{"compound": "BaMgVF6", "space_group": "Pbcn", "method": "r2SCAN+U", "average volume per atom [A^3/atom]": 13.5}